Computed values

We ran r2SCAN meta-GGA on BaPaTaO6 in P-31c and found that its principal EFG component Vzz at the Ba site is -2.58 ×10²¹ V/m², its (Vxx − Vyy)/Vzz at the Ba site is 0.00, its magnitude of the Ba quadrupole coupling constant is 14.7 MHz, its frequency of the uppermost Ba NQR line is 7.36 MHz, its principal EFG component Vzz at the Pa site is 41.2 ×10²¹ V/m² and its (Vxx − Vyy)/Vzz at the Pa site is 0.00.

We ran r2SCAN+U on CrGeMoO6 in P42nm and found that its principal EFG component Vzz at the Cr site is -1.81 ×10²¹ V/m², its (Vxx − Vyy)/Vzz at the Cr site is 0.61, its magnitude of the Cr quadrupole coupling constant is 6.56 MHz, its frequency of the uppermost Cr NQR line is 3.48 MHz, its principal EFG component Vzz at the Ge site is 2.45 ×10²¹ V/m² and its (Vxx − Vyy)/Vzz at the Ge site is 0.32.

When Zr4RuRh3 in I4/mmm is calculated with r2SCAN meta-GGA, the principal EFG component Vzz at the Zr site is 1.85 ×10²¹ V/m², the (Vxx − Vyy)/Vzz at the Zr site is 0.31, the magnitude of the Zr quadrupole coupling constant is 7.88 MHz, the frequency of the uppermost Zr NQR line is 2.32 MHz, the principal EFG component Vzz at the Ru site is 0.50 ×10²¹ V/m² and the (Vxx − Vyy)/Vzz at the Ru site is 0.00.

We ran r2SCAN+rVV10 on EuGa2Se2S2 in Cccm and found that its principal EFG component Vzz at the Eu site is 5.90 ×10²¹ V/m², its (Vxx − Vyy)/Vzz at the Eu site is 0.10, its magnitude of the Eu quadrupole coupling constant is 129 MHz, its frequency of the uppermost Eu NQR line is 38.6 MHz, its principal EFG component Vzz at the Ga site is -3.13 ×10²¹ V/m² and its (Vxx − Vyy)/Vzz at the Ga site is 0.00.

When C2H5ClN6PbS in P21/c is calculated with r2SCAN+rVV10, the principal EFG component Vzz at the Pb site is -17.7 ×10²¹ V/m², the (Vxx − Vyy)/Vzz at the Pb site is 0.46, the principal EFG component Vzz at the S site is 20.8 ×10²¹ V/m², the (Vxx − Vyy)/Vzz at the S site is 0.52, the magnitude of the S quadrupole coupling constant is 34.9 MHz and the frequency of the uppermost S NQR line is 18.2 MHz.

When Hf3NiPdAuAl3 in P-6 is calculated with r2SCAN meta-GGA, the principal EFG component Vzz at the Al site is -0.65 ×10²¹ V/m², the (Vxx − Vyy)/Vzz at the Al site is 0.64, the magnitude of the Al quadrupole coupling constant is 2.32 MHz and the frequency of the uppermost Al NQR line is 0.652 MHz.

We ran r2SCAN+rVV10 on C24H30F8N2O6 in P-1 and found that its principal EFG component Vzz at the N site is -8.70 ×10²¹ V/m², its (Vxx − Vyy)/Vzz at the N site is 0.37, its magnitude of the N quadrupole coupling constant is 4.30 MHz and its frequency of the uppermost N NQR line is 3.62 MHz.

When V2Mn3Ga3 in Immm is calculated with r2SCAN meta-GGA, the principal EFG component Vzz at the V site is 1.84 ×10²¹ V/m², the (Vxx − Vyy)/Vzz at the V site is 0.60, the magnitude of the V quadrupole coupling constant is 2.31 MHz and the frequency of the uppermost V NQR line is 0.476 MHz.

We ran r2SCAN+rVV10 on Sr19In8N7 in Fm-3m and found that its principal EFG component Vzz at the In site is 3.63 ×10²¹ V/m², its (Vxx − Vyy)/Vzz at the In site is 0.00, its magnitude of the In quadrupole coupling constant is 67.8 MHz and its frequency of the uppermost In NQR line is 11.3 MHz.

We ran r2SCAN+rVV10 on Rb2NbSe2S in C2/m and found that its principal EFG component Vzz at the Nb site is -9.16 ×10²¹ V/m², its (Vxx − Vyy)/Vzz at the Nb site is 0.82, its magnitude of the Nb quadrupole coupling constant is 70.8 MHz, its frequency of the uppermost Nb NQR line is 11.1 MHz, its principal EFG component Vzz at the S site is -2.26 ×10²¹ V/m² and its (Vxx − Vyy)/Vzz at the S site is 0.23.

When Cs2CaMgP2 in P-4m2 is calculated with r2SCAN+rVV10, the principal EFG component Vzz at the P site is -4.90 ×10²¹ V/m² and the (Vxx − Vyy)/Vzz at the P site is 0.69.

We ran r2SCAN meta-GGA on LaRu2Ge2B in P4/mmm and found that its principal EFG component Vzz at the La site is -4.93 ×10²¹ V/m², its (Vxx − Vyy)/Vzz at the La site is 0.00, its magnitude of the La quadrupole coupling constant is 24.5 MHz, its frequency of the uppermost La NQR line is 5.26 MHz, its principal EFG component Vzz at the Ru site is 4.70 ×10²¹ V/m² and its (Vxx − Vyy)/Vzz at the Ru site is 0.17.

When Rb2LiCoBr6 in P-3m1 is calculated with r2SCAN+U+rVV10, the principal EFG component Vzz at the Br site is 27.5 ×10²¹ V/m², the (Vxx − Vyy)/Vzz at the Br site is 0.04, the magnitude of the Br quadrupole coupling constant is 206 MHz and the frequency of the uppermost Br NQR line is 103 MHz.

When Y4AuTe in Pnma is calculated with r2SCAN meta-GGA, the principal EFG component Vzz at the Te site is -7.94 ×10²¹ V/m² and the (Vxx − Vyy)/Vzz at the Te site is 0.69.

We ran r2SCAN+U on Na3CoIn3O8 in R-3m and found that its principal EFG component Vzz at the Na site is -1.01 ×10²¹ V/m², its (Vxx − Vyy)/Vzz at the Na site is 0.44, its magnitude of the Na quadrupole coupling constant is 2.54 MHz, its frequency of the uppermost Na NQR line is 1.31 MHz, its principal EFG component Vzz at the Co site is 13.5 ×10²¹ V/m² and its (Vxx − Vyy)/Vzz at the Co site is 0.00.

When Rb2MnCl4F2 in I4/mmm is calculated with r2SCAN+U+rVV10, the principal EFG component Vzz at the F site is 13.0 ×10²¹ V/m² and the (Vxx − Vyy)/Vzz at the F site is 0.00.